Calculated properties

CrAs₂O₇ (P1), element: Na; the filling of voids (a learned potential's choice of filling); number of Na atoms inserted per formula unit: 1